According to G0W0 from r2SCAN, MgZr6Sn (P-6m2, No. 187) (start: r²SCAN) has a quasiparticle renormalization factor Z at E_F from G₀W₀ on top of r²SCAN of 0.69, a G0W0 band narrowing at the Fermi level (r2SCAN starting point) of 6 % and a G0W0 occupied bandwidth (r2SCAN starting point) of 4.86 eV.

At the DD-r2SCANH with spin-orbit coupling level, orthorhombic ZnSiN2 (Pna2_1, No. 33) shows a calculated VBM–CBM gap of 5.57 eV.

At the r2SCANh level, Ag8BiRh7S16 (Cm, No. 8) shows a formation energy of -0.47 eV/atom.

At the r2SCAN+rVV10 level, the (311) surface of Lu2MgTe4 (Fd-3m) shows a surface formation energy of 0.67 J/m2.

According to r2SCAN+D4, As2TeSe6 (C2/m, No. 12) has a cell volume per atom of 24.4 Å3/atom.

At the r2SCAN meta-GGA level, Mn2Pt5Ge (Cmmm, No. 65) shows a cell volume per atom of 15.0 Å3/atom.

At the the study of adsorption in BEEF-vdW (on RPBE's structures) level, the Fe2Co5 (20-3) surface (C2/m, No. 12) shows a BEEF-vdW ensemble uncertainty in the O adsorption energy of 0.21 eV.

According to r2SCAN+rVV10, CuCSO3F3 (R-3, No. 148) has a formation energy of -1.32 eV/atom.